First-principles data

Calculations on Ag diffusing by the vacancy mechanism in purple plague (Fm-3m) (replacing aluminum, with an aluminum-site vacancy as its partner) with DFT-r2SCAN (remark: this method missed its lab check) yield a Q at fixed vacancy concentration of 0.94 eV.

Calculations on Bi diffusing by the vacancy mechanism in copper dialuminide (I4/mcm) (replacing aluminum, with an aluminum-site vacancy as its partner) with RPBE on r²SCAN geometries (remark: the same calculation in r2SCAN missed its lab check; an upper bound) yield a Q at fixed vacancy concentration of 0.39 eV.

Calculations on Re migration by the vacancy mechanism in TiAl3 (I4/mmm) (starting from Re on Al's site and a vacancy of Al, whose lowest pair has Re moved to Ti's site) with PBEsol on r²SCAN geometries (remark: the same calculation in r2SCAN missed its lab check) yield a Q at fixed vacancy concentration of 0.74 eV.

With DFT-r2SCAN, we obtain for Nb diffusing by the vacancy mechanism in dititanium nitride (P4_2/mnm) (replacing titanium, with a titanium-site vacancy as its partner) (remark: this method missed its lab check) a Q at fixed vacancy concentration of 2.70 eV.

Calculations on Pd diffusing by the vacancy mechanism in tantalum carbide (Fm-3m) (replacing carbon, with a carbon-site vacancy as its partner) with PBEsol on r²SCAN geometries (remark: the same calculation in r2SCAN missed its lab check) yield a Q at fixed vacancy concentration of 3.08 eV.

With optB86b-vdW on r²SCAN geometries, we obtain for Ni migration by the vacancy mechanism in TiSi (Pnma) (on Ti's site, paired with a vacancy of Ti, axes b < c < a) (remark: the same calculation in r2SCAN missed its lab check) a Q at fixed vacancy concentration of 2.78 eV.

With DFT-r2SCAN, we obtain for Ca diffusing by the vacancy mechanism in titanium silicon carbide (P6_3/mmc) (replacing silicon, with a silicon-site vacancy as its partner) (remark: this method missed its lab check) a Q at fixed vacancy concentration of 0.97 eV.

With RPBE on r²SCAN geometries, we obtain for Pd diffusing by the vacancy mechanism in rhodium aluminide (Pm-3m) (replacing rhodium, with a rhodium-site vacancy as its partner) (remark: the same calculation in r2SCAN missed its lab check; an upper bound) a Q at fixed vacancy concentration of 3.01 eV.